Simulation summary

CuInTe2 (space group Pmn21), Cd substituting for Cu, 1 in 8 by HSE06 hybrid DFT (remark: doubtful) => substitution energy 0.2 eV
Ca2Ru3O8 (space group P1), P substituting for O (site 7 of 8), 1 in 16 by r2SCAN+rVV10 (remark: doubtful: it includes the strain energy of another functional's geometry) => substitution energy 3.1 eV
TaIrCoAl (space group P4mm, no. 99), hafnium at the tantalum position, 1 out of 8 by DFT (PBEsol) => substitution energy -0.2 eV
orthorhombic LaYO3, arsenic at the oxygen position (4-fold site), 1 out of 24 by r2SCAN+D3(BJ)-ATM => substitution energy 7.6 eV
Ge6Si3C (space group I-4m2, no. 119), nitrogen at the carbon position, 1 out of 5 by SevenNet-l3i5 (machine-learned potential) => substitution energy -0.7 eV
Zr3Mo3N4 (space group R32, no. 155), tungsten at the zirconium position, 1 out of 12 by OFR2 (remark: doubtful: it includes the strain energy of another functional's geometry) => substitution energy 2.5 eV
Sc2C (space group P-3m1, no. 164), cobalt at the scandium position, 1 out of 18 by PET-OMat-S (machine-learned potential) => substitution energy 1.3 eV
CaPdNi3B (space group P6/mmm, no. 191), carbon at the boron position, 1 out of 6 by DFT (PBEsol) => substitution energy 0.8 eV
CdHg3Se4 (space group I-42m), Cl substituting for Se, 1 in 16 by r2SCAN+rVV10 (remark: doubtful: it includes the strain energy of another functional's geometry) => substitution energy -0.3 eV
Ca2MnI6, bromine at the iodine position in a sheet, 1 out of 24 by HSE06 hybrid DFT => substitution energy -0.5 eV
RbKAg2Te2 (space group P-3m1, no. 164), lead at the silver position, 1 out of 8 by DFT (PBEsol) => substitution energy 1.2 eV
Hf3ZrTiSe10, antimony at the selenium position (site 2 of 10) in a sheet, 1 out of 20 by r2SCAN meta-GGA => substitution energy 2.7 eV
Ca3Mg7Ag4 (space group C2/m), Pb substituting for Mg (site 4 of 4), 1 in 21 by DFT-LDA (remark: doubtful: it includes the strain energy of another functional's geometry) => substitution energy -0.4 eV
B7P2As3Sb2 (space group R3m, no. 160), carbon at the boron position (next to 1 As and 3 P), 1 out of 28 by r2SCAN+rVV10 => substitution energy 3.0 eV
SnS2 (space group R-3m, no. 166), silver at the tin position (site 1 of 2), 1 out of 12 by r2SCAN+rVV10 => substitution energy 2.9 eV
PNO (space group P32), Si substituting for P, 1 in 18 by r2SCAN+D3(BJ)-ATM (remark: doubtful: it includes the strain energy of another functional's geometry) => substitution energy -0.1 eV
wurtzite-stannite Cu2CdSiSe4, tellurium at the copper position, 1 out of 8 by HSE06 hybrid DFT => substitution energy 2.7 eV
BaCo2N2 (space group I4/mcm, no. 140), carbon at the nitrogen position, 1 out of 12 by r2SCAN meta-GGA => substitution energy 1.1 eV
Nb5WC3 (space group P3m1), V substituting for W, 1 in 4 by r2SCAN+rVV10 => substitution energy -0.6 eV
BaSrPt (space group F-43m, no. 216), copper at the platinum position, 1 out of 8 by GAM (remark: doubtful) => substitution energy 2.0 eV
Sc4GeAsTe2 (space group P2/m, no. 10), tin at the arsenic position, 1 out of 4 by PET-MAD-S 1.6 (machine-learned potential) => substitution energy 2.2 eV
Mg4Au2Sn (space group R-3m, no. 166), indium at the tin position, 1 out of 4 by r2SCAN meta-GGA => substitution energy -0.1 eV
W6IrAl (space group Pm-3, no. 200), mercury at the aluminum position, 1 out of 4 by DFT (PBEsol) => substitution energy 2.6 eV
In2Al4N5As (space group P3m1), Cd substituting for In (site 1 of 2), 1 in 6 by r2SCAN+SOC => substitution energy 0.4 eV